Calculated properties

When KVBr$_{3}$ in P6$_{3}$/mmc is calculated with r2SCAN+U+rVV10, the n-type DOS effective mass is 9.7 m_0, the effective density of states for electrons at T = 300 K is 7.6e+20 cm^-3, the splitting between the lowest CB and the next like-spin CB is 0.00 eV, the m$_{h}$ is 5.9 m_0, the m$_{h}$* (DOS) is 11 m_0 and the hole effective density of states (Nv) at 300 K is 8.8e+20 cm^-3.